First-principles data

Within rVV10, monoclinic AuTlI$_2$Br$_2$ (C2/c) is found to have a bulk modulus of 18 GPa. trigonal NiIn$_2$SnBi (P3m1) was studied in PET-OMat-S (machine-learned potential), where its bulk modulus equals 48 GPa.